Task: estimate the mBJ result for MgLa2GeO6 (R-3) (-2% biaxial strain in the (0001) plane) (remark: doubtful).
Answer: hole mass (harmonic mean over directions) 1.899 m_e

Q: What does r2SCAN meta-GGA give for monoclinic Sr₂Zr₃O₈ (C2/m) (P = 8 GPa)?
A: The hole mass (harmonic mean over directions) is 2.040 m_e.

Q: What does rev-vdW-DF2 give for triclinic N (nitrogen) (P1̄) (remark: doubtful)?
A: The hole mass (harmonic mean over directions) is 5.160 m_e.

Q: What does OFR2 give for orthorhombic SeO₃ (selenium trioxide) (Cmcm) (P = 4 GPa)?
A: The hole mass (harmonic mean over directions) is 2.424 m_e.

Q: What does PBEsol+D3 give for triclinic K₄AuI₂Cl (P1̄) (remark: doubtful)?
A: The hole mass (harmonic mean over directions) is 1.926 m_e.

Task: estimate the WC result for trigonal Cd₂ZnS₂Se (P3m1) (P = 3 GPa).
Answer: hole mass (harmonic mean over directions) 0.249 m_e

Q: What does rVV10 give for triclinic C₁₀H₁₄O₄Pt (P1̄) (P = 4 GPa) (remark: doubtful)?
A: The hole mass (harmonic mean over directions) is 1.467 m_e.

Task: estimate the r2SCAN+D3(BJ) result for monoclinic C₇H₇NO₂S₄ (P2₁/c) (P = 3 GPa) (remark: doubtful).
Answer: hole mass (harmonic mean over directions) 4.617 m_e

Task: estimate the HSE06 hybrid DFT result for tetragonal RbBaCl₃ (P4/mbm) (remark: doubtful: two programs disagree under PBEsol).
Answer: hole mass (harmonic mean over directions) 2.717 m_e

Task: estimate the HLE16 result for orthorhombic SrCaZnS₃ (Cmcm).
Answer: hole mass (harmonic mean over directions) 1.139 m_e

Task: estimate the DFT (PBEsol) result for tarbuttite (HZn₂PO₅).
Answer: hole mass (harmonic mean over directions) 2.823 m_e

Task: estimate the WC result for hexagonal Y₂CuAgO₄ (P6̄m2).
Answer: hole mass (harmonic mean over directions) 4.614 m_e